{"compound": "In-Zn-O in the amorphous phase (In:Zn at. ratio 5:1)", "system": "In atom (bonded to 5 O; 3.33 Å from the defect) at interstitial H (charge +1; as a hydroxyl; nearest metals In at 2.5 Å, In at 2.6 Å, In at 2.7 Å, In at 2.8 Å and Zn at 2.9 Å)", "method": "LAK on r²SCAN geometries", "remark": "such values missed their lab check, which had only other elements; a learned potential made the glass", "¹¹⁵In quadrupolar coupling constant C_Q [MHz]": 117}
{"compound": "HfF4(-111)", "system": "ligand transfer F* + Hhfac → hfac* + HF, which hands hfac to a top Hf atom (originally bonded to 6 F), 1.78 nm² cell", "method": "HSE06-D3(BJ)//r²SCAN+rVV10", "remark": "r2SCAN+rVV10 missed its lab check on barriers; a more strongly bound state lies off this path", "overall activation energy with desorption included, taken as the largest climb from any state to a later one [eV]": 0.73}
{"compound": "theta-Al2O3", "space_group": "C2/m", "system": "vacancy of O next to a vacancy of O, charge +1, spin 1/2, on the O site with 3 Al at a mean 1.83 Å and the O site with 3 Al at a mean 1.79 Å, about C1 symmetry, nucleus: O with 4 Al at 1.84 to 1.99 Å, 4.19 Å from the atom with the most spin", "method": "DD-PBE0 on HSE06 geometries", "remark": "this charge is never the stable one", "¹⁷O isotropic hyperfine coupling constant [MHz]": -29.2, "axial component of the ¹⁷O hyperfine tensor, (A∥ − A_iso)/2 [MHz]": -3.66, "e²qQ/h for ¹⁷O [MHz]": -1.78, "N↑ − N↓ in the atom's Voronoi cell [electrons]": 0.029}
{"compound": "OH on η2-CuAl(001), Al/Cu termination, axes chosen so that b < c < a", "method": "optB88-vdW//rev-vdW-DF2", "remark": "the same calculation in rev-vdW-DF2 missed its lab check", "formation energy relative to H₂O(g) and H₂(g) [eV]": -1.57}